Formula	Symmetry	Case	Method	Remark	Result	measured
Sn2SSe3	P-3m1	-	PBE+D3	-	mean electron effective mass 0.32 electron masses	-
MoHfN2F2	P-4m2	-	DFT-HSE06	doubtful: the step to a band edge, which was taken from another method's bands, may not hold here	calculated band gap 1.6 eV	-
Al2PAs	P-4m2	+2% uniaxial strain along [110], other dimensions held	r2SCAN+rVV10	-	energy relative to the unstrained cell 3.387 meV/atom; uniaxial stress, positive in tension 2.533 GPa	-
Cu3LaBa2O7	Pmmm	+1% strain applied along the [001] axis	PET-OMAD-S (machine-learned potential)	-	energy relative to the unstrained cell 0.450 meV/atom; uniaxial stress, positive in tension 1.105 GPa	-
La3Si2N3O4	Immm	biaxially strained by +2.25% in the (001) plane, cell otherwise fixed	DFT-PBE	-	calculated smallest direct gap 1.469 eV	-
PtNiF6	R-3	(0001) plane strained biaxially by -1.5%	DFT (LDA)	doubtful	mean electron effective mass 5.88 electron masses	-
CoRuMoNb	Pmmm	biaxially strained by +2.4% in the (001) plane, cell otherwise fixed	DFT-PBE	doubtful	energy relative to the unstrained cell 24.94 meV/atom	-
SiC	P63/mmc	-	RPBE	-	formation energy 0.5 eV per atom	SiC (phase not stated): formation enthalpy = -65.3 kJ/mol (298 K)
Pt8GeSi7	Cm	-	DFT-PBE	-	density 12.20 g/cm³; mean distance to the nearest neighbour 2.442 Å; lattice constant a 12.04 Å; lattice constant b 7.281 Å; lattice constant c 5.682 Å; β of the conventional cell 90.11 °	-
β-Si3N4	-	-	revPBE	-	hole mass (harmonic mean over directions) 1.046 m_e	-
PSbO4	Cmmm	-	SevenNet-0 (machine-learned potential)	-	lowest optical phonon at the zone centre (negative if imaginary) -375.3 cm⁻¹	-
AuNi3	Imm2	biaxially strained by +1.5% in the (010) plane, cell otherwise fixed	DFT-PBEsol	-	mean distance to the nearest neighbour 2.506 Å; shortest distance from Au to its first shell of neighbours 2.574 Å; longest distance from Au to its first shell of neighbours 2.707 Å	-
Sc2S2Se	P-3m1	-	PBE+D3(BJ)	-	lattice constant a 4.005 Å; lattice constant c 9.734 Å; density 2.861 g/cm³; mean distance to the nearest neighbour 2.451 Å	-
PdPtGe2	Pmc2_1	-	optB88-vdW	-	density of states within about 0.2 eV of the Fermi level 0.279 states/eV per atom	-
CuFeLa4O8	Cmmm	(010) plane strained biaxially by -1.6%	DFT-PBEsol	-	longest distance from Fe to its first shell of neighbours 1.866 Å; strain normal to the (010) plane 1.204 %	-
CeC3O6H3	R3m	-2% biaxial strain in the (0001) plane	DFT-r2SCAN	-	density of states within about 0.4 eV of the Fermi level 0.223 states/eV per atom; spin polarisation near the Fermi level 99.98 %; largest spin moment on one atom 0.960 μB	-